| Formula | Symmetry | Case | Theory | Remark | Result |
|---|---|---|---|---|---|
| MnCoF4 | Cmm2 | Cl substituting for F (next to 2 Co and 1 Mn), 1 in 16 | PBE+U | - | total magnetic moment per cell 0.000 μB; highest spin moment of any atom 4.256 μB |
| Mg₃CdS₄ | No. 160 | V_Cd⁰ defect, 32-atom simulation cell, -1.5% equibiaxial strain parallel to (111) | PBEsol | - | total magnetic moment per cell 2 μB; highest spin moment of any atom 0.244 μB |
| In₂Al₃Sb₅ | No. 8 | V_In⁰ defect (site 1 of 2), calculated in a cell of 30 atoms | r2SCAN+D4 | doubtful: the moment doesn't fit the electron count, so bands are partly filled on this k-mesh | total magnetic moment per cell 0.778 μB; highest spin moment of any atom 0.132 μB |
| AlGa3P4 | P-43m | Ni substituting for Ga, 1 in 12 | PBE | doubtful: the moment doesn't fit the electron count, so bands are partly filled on this k-mesh | total magnetic moment per cell 1.889 μB; highest spin moment of any atom 0.845 μB |
| SnSi₄C₅ | No. 160 | P_Si defect (site 3 of 4), 1/16 substitution | PBEsol | doubtful | total magnetic moment per cell 0.091 μB; highest spin moment of any atom 0.001 μB |
| tetragonal BaTiO₃ | No. 99 | Ti_Ba⁰ defect, calculated in a cell of 40 atoms | SCAN | doubtful: the moment doesn't fit the electron count, so bands are partly filled on this k-mesh | total magnetic moment per cell 0.958 μB; highest spin moment of any atom 0.839 μB |
| rhombohedral AlF₃ | - | Alᵢ⁰ defect, calculated in a cell of 32 atoms | WC | - | total magnetic moment per cell 1 μB; highest spin moment of any atom 0.347 μB |
| InAlS₃ | No. 148 | Cd_In defect, 12.5% Cd doping | HSE06+D3(BJ) | doubtful | total magnetic moment per cell 1 μB |
| AlBN₂ | No. 156 | V_B⁰ defect, 36-atom simulation cell, -1% equibiaxial strain parallel to (0001) | PBE | doubtful: the moment doesn't fit the electron count, so bands are partly filled on this k-mesh | total magnetic moment per cell 1.222 μB; highest spin moment of any atom 0.307 μB |
| WMoS₃Te | No. 156 | V_S⁰ defect (site 1 of 3), calculated in a cell of 24 atoms | HSE06 | doubtful | total magnetic moment per cell 0.500 μB; highest spin moment of any atom 0.200 μB |
| MgCd₂ZnS₄ | No. 156 | Ga_Zn defect, 1/4 substitution | r²SCAN | doubtful: the moment doesn't fit the electron count, so bands are partly filled on this k-mesh | total magnetic moment per cell 0.666 μB; highest spin moment of any atom 0.188 μB |
| LiBiCl₆ | No. 148 | Zn_Li defect, 1/4 substitution | PBE | - | total magnetic moment per cell 0.922 μB; highest spin moment of any atom 0.055 μB |
| In₂AlGaO₆ | No. 146 | Cd_Al defect, 1/4 substitution | PBE | - | total magnetic moment per cell 1 μB; highest spin moment of any atom 0.085 μB |
| Pb₃Ti₂SnO₉ | No. 99 | Hᵢ⁰ defect, calculated in a cell of 30 atoms | revTPSS | - | total magnetic moment per cell 0.969 μB; highest spin moment of any atom 0.235 μB |
| Sc₃InN₄ | No. 65 | Ge_N defect (next to 2 In and 4 Sc), 1/16 substitution | LDA | doubtful | total magnetic moment per cell 0.337 μB; highest spin moment of any atom 0.054 μB |
| Cd₂SeSO₈ | No. 6 | V_Cd⁰ defect (site 2 of 2), calculated in a cell of 24 atoms | WC | - | total magnetic moment per cell 2 μB; highest spin moment of any atom 0.435 μB |